Computed values

When tetragonal (P42/nmc) HfO2 with Y on 3.12% of the cation sites and Ta on 3.12% of the cation sites (stress-free, one quasi-random Hf30YTaO64 cell) is calculated with LDA (remark: the same calculation in r2SCAN+rVV10 missed its lab check), the energy relative to the polar orthorhombic Pca2_1 phase is 60.8 meV per formula unit.
When substitutional copper on the hafnium site (CuHf) in ordered Hf0.5Zr0.5O2 (Pc) (overall spin moment 3 μB when the defect charge is +2, 4 μB when it is +1, metastable arrangement when it is +2) is calculated with DD-r2SCAN (remark: the same atoms are lower as another defect; may be a broken-symmetry spin state; one charge is never the lowest (negative U); the spin is unsure; from an extrapolated curve; such values missed their lab check), the lattice relaxation energy in charge state +2, starting from the relaxed structure of charge state +1 is 1.12 eV and the S (q = +2, from the q = +1 geometry) is 35.
We ran HSE on Pca2₁ HfO2 with 6.25% Te on the cation sites (fully relaxed, one Hf30Te2O64 special quasirandom structure (SQS), single-domain, x_1 along the long axis and x_3 along P, with P referenced to fluorite) (remark: not checked against measurements) and found that its e33 piezoelectric coefficient is -0.95 C/m², its e31 piezoelectric coefficient is -1.84 C/m², its e32 piezoelectric coefficient is -1.20 C/m², its e15 piezoelectric coefficient is -0.32 C/m² and its e24 piezoelectric coefficient is 0.53 C/m².
We ran r2SCAN + T-matrix and Boltzmann transport on substitutional boron on the phosphorus site (BP) in cubic AlP (charge -2, defect conc. 1E20 cm-3, w/o free-carrier scattering) (remark: this method missed its lab check on dopants that give free carriers) and found that its average phonon-defect scattering rate at 1 THz due to the mass difference only is 0.018 ns⁻¹, its average phonon-defect scattering rate at 1.5 THz due to the mass difference only is 0.094 ns⁻¹, its average phonon-defect scattering rate at 2 THz due to the mass difference only is 0.31 ns⁻¹, its average phonon-defect scattering rate at 3 THz due to the mass difference only is 1.9 ns⁻¹, its average phonon-defect scattering rate at 4 THz due to the mass difference only is 9.0 ns⁻¹ and its average phonon-defect scattering rate at 6 THz due to the mass difference only is 27 ns⁻¹.
We ran harmonic transition-state theory on optB88-vdW//rev-vdW-DF2 on RuH2(PF3)3(ads) → RuH(PF3)3(ads) + H(ads) on the Ru(0001) surface (remark: the same calculation in rev-vdW-DF2 missed its lab check on barriers) and found that its log10(kf/s⁻¹) at 200 °C is 11.9, its log10(kf/s⁻¹) at 300 °C is 12.1, its log10(kf/s⁻¹) at 400 °C is 12.3 and its log10 kb (s⁻¹ per site, unit coverages) at 300 °C is 10.4.
When gaseous AlMe(OMe) (name: methoxo(methyl)aluminium) is calculated with B2GP-PLYP-D3(BJ)//ωB97X-D3(BJ) (remark: not checked against measurements), the ionisation energy (vertical) is 7.24 eV, the AIE is 6.32 eV, the EA_vert is 0.69 eV, the EA_ad is 1.00 eV and the VDE of the anion is 1.25 eV.
When the gas-phase reaction B(iBu)Cl2 → BCl2 + iBu is calculated with ωB97M(2)//PBE0-D3(BJ) (remark: not checked against measurements), the bond dissociation enthalpy (BDE) at 298 K is 440.1 kJ mol⁻¹.
We ran transition-state theory on HSE06-D3(BJ)//r2SCAN+rVV10 on the ligand transfer F* + SOCl2 → Cl* + SOFCl, which hands Cl to a top Hf atom (originally bonded to 5 F and 3 O) on fluorine-terminated m-HfO2(-111) with a F surface density of 18.3 nm⁻² (1.31 nm² surface cell) (remark: r2SCAN+rVV10 missed its lab check on barriers; a higher saddle may lie on the way; other bonds change too; the barrier may be largely the molecule's release from another site; the products lie above the transition state; the starting site has a lower form; the surface is metastable, as it has a lower form) and found that its log10 of the rate per empty site in s⁻¹ for gas-phase reactant at 1 Torr crossing the barrier at 150 °C is -1.9, its log10 of the rate per empty site in s⁻¹ for gas-phase reactant at 1 Torr crossing the barrier at 250 °C is -1.4, its log10 of the rate per empty site in s⁻¹ for gas-phase reactant at 1 Torr crossing the barrier at 350 °C is -1.0, its log10 of the first-order rate constant in s⁻¹ for reaction of the adsorbed reactant at 150 °C is 1.5, its log10 of the first-order rate constant in s⁻¹ for reaction of the adsorbed reactant at 250 °C is 3.7 and its log10 of the first-order rate constant in s⁻¹ for reaction of the adsorbed reactant at 350 °C is 5.3.
We ran r²SCAN on Al_Si at the (103)[010] symmetric tilt grain boundary in C11b WSi2 (one impurity atom per 1.00 nm²) (remark: not checked against measurements) and found that its segregation energy at the most stable site, relative to a substitutional site in bulk WSi2 (negative = favorable segregation) is -0.42 eV.
When ZnCl on Rh(111) is calculated with rev-vdW-DF2 (remark: this method missed its lab check), the formation energy relative to Zn(s), HCl(g) and H2(g) is -1.68 eV.
We ran ωB97M-V/SMD//B3LYP-D4 on Si–N bond cleavage by HF together with H3O⁺ in the silicon nitride cluster model Si(NHSiH3)F2-NHSiH3 in aqueous solution (associative reaction path, 1 M etchant as a preformed complex, 3 added explicit waters) (remark: this method missed its lab check) and found that its electronic complexation energy (reactant complex minus separated reactants) is -29.0 kJ mol⁻¹, its Eel(INT1, adduct) − Eel(separated reactants) is -51.1 kJ mol⁻¹, its second-step (H transfer) transition-state electronic energy relative to the reactants at infinite separation is -43.9 kJ mol⁻¹, its Eel(INT2, adduct) − Eel(separated reactants) is -87.9 kJ mol⁻¹, its ΔE(TS3, H transfer) relative to isolated reactants is -58.7 kJ mol⁻¹ and its ΔE_elec of the adduct intermediate Int3 vs. separated reactants is -83.8 kJ mol⁻¹.
When the gas-phase dissociation SiCl2(NCMe) → SiCl(NCMe) + Cl (NCMe: acetonitrile) is calculated with B2GP-PLYP-D3(BJ)//ωB97X-D3(BJ) (remark: not checked against measurements), the energy required to break the bond at T = 0 K is 4.11 eV.
When the reaction MoF6* → MoF5* + F* on Mo(110) precovered with 5.3 NH per nm² (1.12 nm² cell) is calculated with optB88-vdW//rev-vdW-DF2 (remark: the same calculation in rev-vdW-DF2 missed its lab check on clean surfaces' barriers; the layer rearranges into a higher form than its reference, and a lower one may exist; DFT didn't follow the whole path; the saddle is mainly another motion than the bond's breaking), the Ea from the adsorbed reactant is 0.05 eV.
When fluorine at a substitutional site (FAg) in Ag (Fm-3m) is calculated with r2SCAN + defect scattering theory, the dilute-limit defect resistivity per at.% is 4.66 μΩ cm per at.%.
When the reaction C4H9S* + H2 → BuSH + H* at a full inhibitor layer of butanethiol (bound by BuSH + OH* → C4H9S* + H2O; 4.1 per nm²) on amorphous WO3 with 4.1 OH/nm² (model of the native oxide on W) (1.46 nm² supercell) is calculated with HSE06-D3(BJ)//r2SCAN+rVV10 (remark: r2SCAN+rVV10 missed its lab check on layers' densities and losses; one patch of a glass that a learned potential made), the saddle-point energy relative to the isolated reactants is 1.28 eV, the maximum barrier from a local minimum on the reaction path is 1.34 eV, the ΔE_rxn (separated reactants → adsorbed products) is 0.48 eV, the reaction energy from the separated reactants to the separated products is 1.20 eV and the by-product desorption energy is 0.72 eV.
When an O atom (bonded to 3 In at 2.09 to 2.13 Å) in In-Zn-O in the amorphous phase (In:Zn at. ratio 2:1) (no defects, quench #1) is calculated with r2SCAN with semicore states (remark: such values missed their lab check; a learned potential made the glass), the C_Q(¹⁷O) is 3.67 MHz.